DFT results

| compound | symmetry | case | method | remark | result |
|---|---|---|---|---|---|
| orthorhombic Ag$_{2}$Te$_{3}$ (silver telluride) | Immm | - | r²SCAN | - | D(E) averaged from about 0.2 eV below to about 0.2 eV above E$_{F}$ 0.259 states/eV per atom |
| rhombohedral Sc$_{2}$BiSe (scandium bismuth selenide) | R3m | - | LDA (VWN) | - | D(E) averaged from about 0.2 eV below to about 0.2 eV above E$_{F}$ 0.675 states/eV per atom; mean carrier speed at the Fermi energy 3.006 10⁵ m/s |
| monoclinic TiMoReS$_{6}$ (titanium molybdenum rhenium sulfide) | Cm | - | optB88-vdW | - | D(E) averaged from about 0.2 eV below to about 0.2 eV above E$_{F}$ 0.189 states/eV per atom |
| tetragonal Mn$_{5}$Pt$_{2}$PdNi$_{2}$ intermetallic | P4/mmm | - | PBEsol | - | D(E) averaged from about 0.2 eV below to about 0.2 eV above E$_{F}$ 0.607 states/eV per atom; degree of spin polarisation around E$_{F}$ -32.76 %; highest spin moment of any atom 3.714 μ_B |
| cubic MgErNi$_{4}$ intermetallic | F$\bar{4}$3m | - | mBEEF | - | D(E) averaged from about 0.2 eV below to about 0.2 eV above E$_{F}$ 1.545 states/eV per atom; degree of spin polarisation around E$_{F}$ -79.61 %; highest spin moment of any atom 2.424 μ_B |
| AgSn2Te3 | Immm | - | r²SCAN | - | D(E) averaged from about 0.2 eV below to about 0.2 eV above E$_{F}$ 0.376 states/eV per atom |
| cubic Nb$_{6}$GaSn intermetallic | Pm$\bar{3}$ | using the Nb$_{6}$GaGe cell parameters | HSE06 | - | D(E) averaged from about 0.2 eV below to about 0.2 eV above E$_{F}$ 0.921 states/eV per atom |
| trigonal AlB$_{2}$NSb$_{2}$ | P3m1 | - | r²SCAN | - | D(E) averaged from about 0.2 eV below to about 0.2 eV above E$_{F}$ 0.051 states/eV per atom; G$_{VRH}$ 78.19 GPa; isotropic Young's modulus in the Voigt–Reuss–Hill (VRH) scheme 190.5 GPa; elastic stiffness coefficient c$_{11}$ 236.2 GPa; elastic stiffness coefficient c$_{12}$ 59.83 GPa; elastic stiffness coefficient c$_{13}$ 37.87 GPa |
| tetragonal Zr$_{2}$WC$_{2}$ (zirconium tungsten carbide) | P4/mbm | - | PBEsol | - | D(E) averaged from about 0.2 eV below to about 0.2 eV above E$_{F}$ 0.242 states/eV per atom |
| rhombohedral Mn$_{4}$GaGe$_{3}$ (manganese gallium germanide) | R3 | biaxial ε$_{∥}$ = +3.6%, (10$\bar{1}$0) plane | BEEF-vdW | - | D(E) averaged from about 0.2 eV below to about 0.2 eV above E$_{F}$ 0.704 states/eV per atom; degree of spin polarisation around E$_{F}$ -7.19 %; highest spin moment of any atom 2.251 μ_B |
| hexagonal Ir$_{3}$Nb$_{3}$Ge$_{2}$Si | P$\bar{6}$2m | - | PBEsol | doubtful: the average over energy may be far from the value at the Fermi level itself, and can even change the other way | D(E) averaged from about 0.2 eV below to about 0.2 eV above E$_{F}$ 0.924 states/eV per atom |
| trigonal AsAl$_{3}$N$_{2}$P$_{2}$ | P3m1 | - | PBEsol | - | D(E) averaged from about 0.2 eV below to about 0.2 eV above E$_{F}$ 0.296 states/eV per atom |